First-principles data

Crystal	Symmetry	System	Method	Remark	Result
a-WO3 (4.1 OH/nm², model of W native oxide) vs. a-SiO2 (4.1 OH/nm²)	-	initial uptake of RuO4 with no inhibitor, p_precursor = 10 Pa	transition-state theory on rev-vdW-DF2//r2SCAN+rVV10 (no better than guessing on published processes)	this method missed its lab check on sticking probabilities; first steps on ideal surfaces, not a film's selectivity; one patch of a glass that a learned potential made; the limits are for a further step that takes 1 s or no time; the slab has a lower form; this approach missed its lab check on selectivity; uptake on oxidised W may be too low	lower limit of the base-10 logarithm of the rate of uptake on oxidised W relative to that on SiO2 at 150 °C -9.4; lower limit of the base-10 logarithm of the rate of uptake on oxidised W relative to that on SiO2 at 250 °C -9.8; lower limit of the base-10 logarithm of the rate of uptake on oxidised W relative to that on SiO2 at 350 °C -10.1; upper limit of the common logarithm of the ratio of the uptake rate on oxidized tungsten to that on SiO2 at 150 °C 12.0; upper limit of the common logarithm of the ratio of the uptake rate on oxidized tungsten to that on SiO2 at 250 °C 12.0; upper limit of the common logarithm of the ratio of the uptake rate on oxidized tungsten to that on SiO2 at 350 °C 12.0
pair of neutral He and Lu atoms in vacuum	-	lowest state found, φ defined by V(r) = (Z_1Z_2e²/4πε_0r)φ(r)	scalar-relativistic r2SCAN	not checked against measurements	ratio of the interatomic potential to the unscreened nuclear Coulomb repulsion at 0.8 Å 0.0203; ratio of the interatomic potential to the unscreened nuclear Coulomb repulsion at 0.9 Å 0.0150; ratio of the interatomic potential to the unscreened nuclear Coulomb repulsion at 1 Å 0.0111; ratio of the interatomic potential to the unscreened nuclear Coulomb repulsion at 1.1 Å 0.00814; ratio of the interatomic potential to the unscreened nuclear Coulomb repulsion at 1.2 Å 0.00592; ratio of the interatomic potential to the unscreened nuclear Coulomb repulsion at 1.3 Å 0.00427
(110)-oriented MgF2 surface	-	reaction MgBr* + F* + SiBr4(g) → MgBr2* + SiFBr3(g) at a top Mg atom (originally bonded to 5 F), periodic surface cell, 1.58 nm² in area	rev-vdW-DF2//r2SCAN+rVV10	not checked against measurements; a state may be metastable	ΔE_uptake of the ligand -0.06 eV
single Ti adatom at an A step (with a square microfacet) of Ni(111)	-	-	transition-state theory on r2SCAN+rVV10 with RPBE's prefactor	this method missed its lab check on barriers; the prefactor is assumed, and may be tenfold off	exchange-mediated step-descent rate per path, 25 °C 1.1e+08 s⁻¹; exchange-mediated step-descent rate per path, 100 °C 8.5e+08 s⁻¹; exchange-mediated step-descent rate per path, 250 °C 8.7e+09 s⁻¹; exchange-mediated step-descent rate per path, 400 °C 3.2e+10 s⁻¹
amorphous In-Ga-Zn oxide (In:Ga:Zn = 1:3:2)	-	Ga atom (bonded to 5 O; 3.48 Å from the defect) at interstitial H (charge -1; as a hydroxyl; nearest metals Zn at 2.4 Å, In at 2.7 Å, In at 2.8 Å, Ga at 2.8 Å and Ga at 3.0 Å)	LAK on r2SCAN geometries	such values missed their lab check; a learned potential made the glass; it may ionize in a larger cell; metals trap two of the electrons, and in HSE06 such forms are almost never as stable as charge +1; the sign means little, as η is near 1	nuclear quadrupole coupling constant C_Q of ⁷¹Ga -15.6 MHz
gaseous AlMe(OMe)2	-	name: dimethoxo(methyl)aluminium	r2SCAN-D4//ωB97X-D3(BJ)	not checked against measurements; the ion is at best metastable	EA_adiab 0.12 eV; vertical detachment energy (VDE) of the anion 1.03 eV
α-quartz SiO2	P3221	B on Si's site next to interstitial F, in its lowest form at each charge	DD-r2SCAN	not checked against measurements	relaxation volume of the defect with charge -1, electron chemical potential at the VBM 5.5 Å3; relaxation volume for q = -1, E_F at the CBM -15.2 Å3
pair of neutral Na and Ge atoms in vacuum	-	lowest state found, classical two-body scattering using the repulsive portion of V(R), COM collision energy	scalar-relativistic Hartree-Fock	not checked against measurements	transport cross section at 100 eV 2.89 Å²; transport cross section at 300 eV 1.71 Å²; transport cross section at 1000 eV 0.819 Å²; transport cross section at 3000 eV 0.372 Å²
InP	F-43m, #216	H interstitial at the (111) ISF, charge q = +1, vs. its ground-state bulk site on the polar fault's lower-energy side	r2SCAN (VASP)	not checked against measurements; uncertain by about 0.005 eV from the potential step across the fault	relative defect energy ΔE at a site neighbouring 1 P, 0.1 Å from the fault mid-plane on the anion-face side 0.022 eV; relative defect energy ΔE at a site neighbouring 1 P, 1.1 Å from the fault mid-plane on the anion-face side 0.213 eV; relative defect energy ΔE at a site neighbouring 1 P, 1.5 Å from the fault mid-plane on the anion-face side 0.017 eV; defect site energy at a distance of 1.9 Å from the central plane of the fault in the cation-face direction (coordination: 1 P) -0.043 eV; defect site energy at a distance of 3.3 Å from the central plane of the fault in the cation-face direction (coordination: 1 P) 0.015 eV; relative defect energy ΔE at a site neighbouring 1 P, 3.5 Å from the fault mid-plane on the anion-face side 0.028 eV
β-Si3N4	-	vacancy on the N sublattice, isotropic average, 1 × 10²⁰ cm⁻³ defects of charge +1 at the N(2c) site on the C_3 axis, excluding scattering by free carriers	PBEsol (partly with r2SCAN force constants) + T-matrix and Boltzmann transport	the same calculation in r2SCAN missed its lab check on dopants that give free carriers; the defect's scattering is probably a little low; this method makes the pure crystal's conductivity far too high; a lower structure may have been missed; this charge state may not be the stable one	300 K thermal resistivity rise due to defects 5.2 m K/kW
gas-phase dissociation AlF3(thf)⁺ (in loosely held pieces) → AlF2(thf) + F⁺	-	thf: tetrahydrofuran	ωB97M-V//ωB97X-D3(BJ)	not checked against measurements	ΔE_diss(0 K) 14.08 eV
the reaction Ta(C2H5)Br4* + H* → TaBr4* + C2H6* on Al-terminated Al3Ta(110)	-	-	rev-vdW-DF2	this method puts whole depositions too far uphill	reaction energy E_rxn, non-interacting separate adsorbates -1.59 eV
gas-phase dissociative electron attachment e⁻ + B(vinyl)Cl2 → B(vinyl)Cl + Cl⁻	-	-	ωB97M-V//ωB97X-D3(BJ)	not checked against measurements	thermochemical threshold E_th(0 K) 1.72 eV
Pt4Lu3	R-3, #148	-	r²SCAN	-	hexagonal lattice constant a 12.884 Å; c (hexagonal axes) 5.637 Å
Al(C2H5)2F on the Al-terminated (110) surface of Al3Ti	-	-	rev-vdW-DF2	some starts fell apart, so it may be short-lived	adsorption zero-point energy difference, adsorbed minus free state 0 eV; net Bader charge of the adsorbate -0.64 e; work function change upon adsorption at one adsorbate per 1.4 nm² 0.07 eV; highest harmonic wavenumber of the adsorbate 2995 1/cm
adsorbate-free amorphous HfO2	-	etch step HBr(g) → Br (on 1 Hf) + H (on 1 O) (HBr splitting its H-Br bond, starting over Hf and O), periodic surface cell, 1.19 nm² in area	ωB97M-V//r2SCAN+rVV10	not checked against measurements; one patch of a glass that a learned potential made	adsorption energy of the unreacted molecule (negative = exothermic) -0.41 eV; ΔE from the separated reactants to the product -2.28 eV
TiN(100) (clean surface)	-	benzotriazole adsorbed, 1.16 nm² of surface per supercell	transition-state theory on r2SCAN+rVV10	not checked against measurements	Arrhenius activation energy of molecular desorption at 250 °C 1.59 eV; log10 of the pre-exponential factor for molecular desorption in s⁻¹ at 250 °C 18.2; log10[k_des,mol (s⁻¹)] at 150 °C -0.8; log10[k_des,mol (s⁻¹)] at 250 °C 2.8; log10[k_des,mol (s⁻¹)] at 350 °C 5.3; log10[k_des,mol (s⁻¹)] at 450 °C 7.0
gas-phase reaction Al(CH3)I2 → AlI2 + CH3	-	-	r2SCAN+rVV10//PBE0-D3(BJ)	not checked against measurements	reaction enthalpy at 298 K 305.9 kJ/mol
gaseous [CoBr2]2	-	-	PBE0-D3(BJ)	a ground state's spin is unsure	min. d(Co-Br) (central atom–ligand) 2.239 Å; upper end of the range of central Co to ligand Br distances 2.413 Å; IAO charge on the central Co 1.10 e; net Bader charge on the Co center 1.05 e; interatomic distance between the two central atoms 3.196 Å
Ge(100)-(2×1) slab with one OH at the same end of every dimer in a row and one H at the opposite end	-	Cl atom (no bond to the surface; accepting 2 H bonds from O) of reacted SiMe3Cl (split into C3H9Si (on O) and Cl (with no bond to the surface)), adsorption density 0.78 nm⁻²	PBEsol ΔSCF on r2SCAN+rVV10 geometries	not checked against measurements; other products may be lower	Cl 2p3/2 XPS chemical shift from Cl bound to Si in gas-phase chlorotrimethylsilane (TMSCl) -2.96 eV
an N vacancy near the interface of Al2O3 on GaN(0001)	-	1.5 Å into the GaN from interface 1, the Ga face, (0001), of GaN against Al2O3, at a site bonded to 4 Ga	HSE	one site in one model	total spin magnetic moment (q = -3) 0.00 μB; shortest Ga-Ga distance across the vacancy in charge state -3 2.43 Å
RuMo2B2	Pnnm, #58	r²SCAN meta-GGA geometry, axes labelled b, a, c from longest to shortest	r²SCAN	-	Sharvin conductance per unit area through the (001) plane 0.763 ×10¹⁵ S/m²; Sharvin conductance per unit area through the (100) plane 0.447 ×10¹⁵ S/m²; Sharvin conductance per unit area through the (010) plane 0.627 ×10¹⁵ S/m²; Sharvin conductance per unit area through the (110) plane 0.536 ×10¹⁵ S/m²; Sharvin conductance per unit area through the (101) plane 0.715 ×10¹⁵ S/m²; Sharvin conductance per unit area through the (011) plane 0.747 ×10¹⁵ S/m²
gas-phase dissociative ionization e⁻ + MoCl(PMe3) → Mo(PMe3) + Cl⁺ + 2 e⁻	-	-	CCSD(T)//ωB97X-D3(BJ)	not checked against measurements; a ground state's spin is unsure	thermochemical threshold E_th(0 K) 17.91 eV
aqueous-phase ligand exchange [Ni(H2O)6]²⁺ + C4H4NO2⁻ → [Ni(C4H4NO2)(H2O)5]⁺ + H2O	-	ligand, in any protonation state: succinimidate	PBE0-D3(BJ)/SMD//B3LYP-D4 with no outer waters	the same calculation in ωB97M-V/SMD missed its lab check; the method's mean absolute error on like measurements is 8.8 log units	log10 of the complex formation constant at 25 °C 12.2
amorphous multicomponent oxide with In, Ga and Zn cations in a mole ratio of 5:1:3	-	O atom (bonded to 2 In and 2 Zn; 2.28 Å from the defect) at an O vacancy (charge +2; the missing O was bonded to 1 In, 1 Ga and 2 Zn; nearest metals Zn at 2.0 Å, Zn at 2.3 Å, In at 2.6 Å, Ga at 2.9 Å and Ga at 3.2 Å)	r²SCAN	not checked against measurements; a learned potential made the glass; includes a lasting rearrangement of the glass; without the cell's charged background, about 0.2 eV higher per unit of positive charge; with the core hole its sign may differ	initial-state contribution to the O 1s binding energy shift from the average over O atoms in the defect-free film 0.30 eV; ΔE_B(O 1s, initial state) with respect to the same site in the defect-free cell 0.61 eV
Mo3Al	Pm-3n	F trapped at a vacancy of Al, F next to 5 Mo, including the vacancy's formation, F taken from F2 gas, removed Al referred to the pure element	RPBE on rescaled r2SCAN geometries	not checked against measurements	heat of solution without zero-point correction 2.57 eV; impurity solution energy after r2SCAN zero-point correction 2.60 eV
L12 ScPd3	Pm-3m	averaged over orientations, single crystal with fully diffuse surfaces	r2SCAN+SOC + a Boltzmann size-effect model	not checked against measurements; its bulk resistivity comes from a calculation that missed its lab check	resistivity at 295 K for a film thickness of 5 nm 26.5 μΩ·cm; resistivity at 295 K for a film thickness of 10 nm 19.7 μΩ·cm; resistivity at 295 K for a film thickness of 20 nm 15.8 μΩ·cm; resistivity at 295 K for a film thickness of 50 nm 13.4 μΩ·cm
the reaction CF3CCHC(CF2)O* → CF2CCHC(CF2)O* + F* on Al-terminated θ-CuAl2(001)	-	-	r2SCAN+rVV10//rev-vdW-DF2	the same calculation in rev-vdW-DF2 missed its lab check; the barrier may be far too high, as the path may not begin at the reactant's lowest pose	E_a from the adsorbed reactant 0.65 eV
freestanding (110)-oriented nonpolar Pbcn ZrO2 thin film with a thickness of 4 cation layers	-	indices based on a 5.0 × 5.6 × 5.2 Å unit cell, bare surfaces	r2SCAN+rVV10	not checked against measurements; the Pbcn crystal isn't quite a minimum; it may have no barrier to the lower form; only metastable	tensile (+) or compressive (−) surface stress along the cell's 5.18 Å axis 0.73 N/m; surface stress τ transverse to the 5.18 Å unit-cell edge (τ > 0 tensile) 3.39 N/m; magnitude of the surface shear stress along the 5.18 Å cell edge 3.87 N/m
bare Ru(0001) vs. a-Ta2O5 (4.7 OH/nm²)	-	initial uptake of bis(ethylcyclopentadienyl)ruthenium after the inhibitor aniline (100 Pa; a layer with a one-molecule gap in each cell wherever it stays), p_precursor = 10 Pa	transition-state theory on r2SCAN+rVV10 (no better than guessing on published processes)	this method missed its lab check on sticking probabilities; first steps on ideal surfaces, not a film's selectivity; one patch of a glass that a learned potential made; the limits are for a further step that takes 1 s or no time; the slab has a lower form; this approach missed its lab check on selectivity; uptake on Ru(0001) may be too high; uptake on Ta2O5 is rough	lower limit of log10 of the uptake-rate ratio Ru(0001)/Ta2O5 at 150 °C 0.0; log10(uptake rate on Ru(0001) / uptake rate on Ta2O5) at 150 °C, upper limit 10.2
Ruddlesden-Popper-type Sr4Ti3O10	-	(001) film at -0.5% biaxial strain, space group Cmce	GGA-PBEsol	not checked against measurements	lowest non-acoustic phonon frequency at the gamma point (34-atom cell, LO-TO splitting omitted) 51 1/cm; highest zone-centre optical phonon frequency in the 34-atom cell without LO-TO splitting 826 1/cm
third transition state in the aqueous cleavage of the Ge-Si bond of Ge(SiH3)(OH)2-SiH3 (a cluster model of SiGe) by F⁻	-	no further explicit waters, etchant at 1 mol/L, associative path; at this point: H transfer	B3LYP-D4/C-PCM	-	interatomic distance r(Ge-Si) for the bond to the departing group 4.041 Å; magnitude of the unstable-mode frequency 1199 1/cm